Simulation summary

When [HfBr(OH)3(H2O)2](aq) (geometry: octahedral, multiplicity: 1) is calculated with ωB97M-V/SMD//B3LYP-D4 with 12 explicit outer waters (remark: a species may have a lower form), the total intrinsic atomic orbital charge on the outer waters is 0.21 e.
We ran ωB97M-V/SMD//B3LYP-D4 with 12 explicit outer waters on the [Ga(NH2OH)(OH)(H2O)4]2+ cation in aqueous media (octahedral, singlet, ligand bound by 1 O on N, protonated at amine N; ligand, in any protonation state: hydroxylamine) and found that its total intrinsic atomic orbital charge on the outer waters is 0.59 e.
We ran ωB97M-V/SMD//B3LYP-D4 with 12 explicit outer waters on the [Fe(C6H5O2)(H2O)4]2+ cation in aqueous media (octahedral, sextet, ligand bound by 1 phenolic O and 1 phenolic OH, protonated at coordinated phenolic O; ligand, in any protonation state: catecholate) (remark: a ligand is largely a radical, so the oxidation state is only formal) and found that its total intrinsic atomic orbital charge on the outer waters is 0.63 e.
When Zn(HS)(H2O)4⁺ (aq) (trigonal bipyramidal, singlet; ligand, in any protonation state: sulfide) is calculated with ωB97M-V/SMD//B3LYP-D4 with 12 explicit outer waters, the total intrinsic atomic orbital charge on the outer waters is 0.42 e.
We ran ωB97M-V/SMD//B3LYP-D4 with 12 explicit outer waters on [Mn(NO3)(OH)(H2O)4](aq) (octahedral, sextet, ligand bound by 1 O; ligand, in any protonation state: nitrate) and found that its total intrinsic atomic orbital charge on the outer waters is -0.03 e.
When the aqueous [Co(SO4)(OH)(H2O)4]⁻ ion (octahedral, quartet, ligand bound by 1 sulfuryl O; ligand, in any protonation state: sulfate) is calculated with ωB97M-V/SMD//B3LYP-D4 with 12 explicit outer waters, the total intrinsic atomic orbital charge on the outer waters is -0.20 e.
When aqueous [GeCl4(OH)2]²⁻ (octahedral, singlet) is calculated with ωB97M-V/SMD//B3LYP-D4 with 12 explicit outer waters (remark: a species often fell apart among outer waters), the total intrinsic atomic orbital charge on the outer waters is -0.41 e.
We ran ωB97M-V/SMD//B3LYP-D4 with 12 explicit outer waters on aqueous [VO(O2)(OH)(H2O)2] (trigonal prismatic, singlet, ligand bound by 2 O; ligand, in any protonation state: peroxide) and found that its total intrinsic atomic orbital charge on the outer waters is 0.15 e.
When [Sn(C2H6O7P2)(H2O)2](aq) (seesaw, singlet, ligand bound by 2 phosphoryl O, protonated at alcohol O and phosphoryl O ×2; ligand, in any protonation state: 1-hydroxyethane-1,1-diphosphonate) is calculated with ωB97M-V/SMD//B3LYP-D4 with 12 explicit outer waters, the total intrinsic atomic orbital charge on the outer waters is 0.04 e.
We ran ωB97M-V/SMD//B3LYP-D4 with 12 explicit outer waters on Co(C3H5O3)(H2O)5⁺ (aq) (octahedral, quartet, ligand bound by 1 carboxyl O, protonated at alcohol O; ligand, in any protonation state: L-lactate) and found that its total intrinsic atomic orbital charge on the outer waters is 0.26 e.
When [Hf(C2O4)2(H2O)4](aq) (square antiprismatic, singlet, ligand bound by 4 carboxyl O; ligand, in any protonation state: oxalate) is calculated with ωB97M-V/SMD//B3LYP-D4 with 12 explicit outer waters, the total intrinsic atomic orbital charge on the outer waters is 0.42 e.
We ran ωB97M-V/SMD//B3LYP-D4 with 12 explicit outer waters on Au(NH3)(H2O)⁺ (aq) (singlet state, linear geometry) and found that its total intrinsic atomic orbital charge on the outer waters is 0.22 e.
We ran ωB97M-V/SMD//B3LYP-D4 with 12 explicit outer waters on aqueous [FeCl3(H2O)3]⁻ (octahedral, quintet) and found that its total intrinsic atomic orbital charge on the outer waters is -0.09 e.
We ran ωB97M-V/SMD//B3LYP-D4 with 12 explicit outer waters on the SbCl5²⁻ ion in water solution (square pyramidal, singlet) and found that its total intrinsic atomic orbital charge on the outer waters is -0.39 e.
We ran ωB97M-V/SMD//B3LYP-D4 with 12 explicit outer waters on aqueous [Ta(C4H2O4)(OH)3(H2O)] (octahedral, singlet, ligand bound by 2 carboxyl O; ligand, in any protonation state: maleate) and found that its total intrinsic atomic orbital charge on the outer waters is 0.17 e.
We ran ωB97M-V/SMD//B3LYP-D4 with 12 explicit outer waters on the aqueous [B(C6H4O2)(OH)2]⁻ ion (tetrahedral, singlet, ligand bound by 2 phenolic O; ligand, in any protonation state: catecholate) and found that its total intrinsic atomic orbital charge on the outer waters is -0.23 e.
When the [Ga(C6H4NO2)(H2O)4]2+ cation in aqueous media (octahedral, singlet, ligand bound by 1 carboxyl O and 1 ring N; ligand, in any protonation state: picolinate) is calculated with ωB97M-V/SMD//B3LYP-D4 with 12 explicit outer waters, the total intrinsic atomic orbital charge on the outer waters is 0.61 e.
We ran ωB97M-V/SMD//B3LYP-D4 with 12 explicit outer waters on aqueous [Au(C3H3O4)(OH)(H2O)2]⁺ (square planar, singlet, ligand bound by 1 carboxyl O, protonated at carboxyl O; ligand, in any protonation state: malonate) and found that its total intrinsic atomic orbital charge on the outer waters is 0.47 e.
We ran ωB97M-V/SMD//B3LYP-D4 with 12 explicit outer waters on aqueous [Zn(CH5N)(H2O)5]²⁺ (octahedral, singlet, ligand bound by 1 amine N; ligand, in any protonation state: methylamine) and found that its total intrinsic atomic orbital charge on the outer waters is 0.48 e.
When Ba(NO3)(H2O)8⁺ (aq) (bicapped square antiprismatic, singlet, ligand bound by 2 O; ligand, in any protonation state: nitrate) is calculated with ωB97M-V/SMD//B3LYP-D4 with 12 explicit outer waters, the total intrinsic atomic orbital charge on the outer waters is 0.32 e.
When aqueous [MoO2(H2PO4)(OH)(H2O)2] (octahedral, singlet, ligand bound by 1 phosphoryl O, protonated at phosphoryl O ×2; ligand, in any protonation state: phosphate) is calculated with ωB97M-V/SMD//B3LYP-D4 with 12 explicit outer waters, the total intrinsic atomic orbital charge on the outer waters is 0.27 e.
We ran ωB97M-V/SMD//B3LYP-D4 with 12 explicit outer waters on In(C2H3O2)(OH)(H2O)4⁺ (aq) (octahedral, singlet, ligand bound by 1 carboxyl O; ligand, in any protonation state: acetate) and found that its total intrinsic atomic orbital charge on the outer waters is 0.38 e.
When [CdF2(H2O)4](aq) (geometry: octahedral, multiplicity: 1) is calculated with ωB97M-V/SMD//B3LYP-D4 with 12 explicit outer waters, the total intrinsic atomic orbital charge on the outer waters is 0.00 e.
When [Ni(C3H2O4)(H2O)4](aq) (octahedral, triplet, ligand bound by 2 carboxyl O; ligand, in any protonation state: malonate) is calculated with ωB97M-V/SMD//B3LYP-D4 with 12 explicit outer waters, the total intrinsic atomic orbital charge on the outer waters is 0.05 e.